First-principles data

In2GeP2 (R3m, no. 160) by r2SCAN → ΔHf -0.28 eV/atom
HgF3 (Cmmm, no. 65) by r2SCAN → ΔHf -1.24 eV/atom